DFT results

Formula; System; Theory; Remark; Result
one H substituting for O in amorphous In-Ga-Zn oxide (In:Ga:Zn = 1:1:2); mean over sites; HISS; "a learned potential made the glass; not checked against measurements; leaves out levels buried in the valence band, so may be too shallow; some of its traps are shallow in r2SCAN, and may ionise in a larger cell"; filled KS defect level referenced to the conduction-band minimum, charge -1 -1.45 eV
oxygen vacancy in 2:3:1 amorphous In-Ga-Zn oxide (In:Ga:Zn cation ratio); mean over 4 sites with 2 In + 2 Ga around the O site; HSE06; "a learned potential made the glass; probably too shallow; leaves out levels buried in the valence band; some of its traps are shallow in r2SCAN, and may ionise in a larger cell"; filled KS defect level referenced to the conduction-band minimum, charge 0 -1.51 eV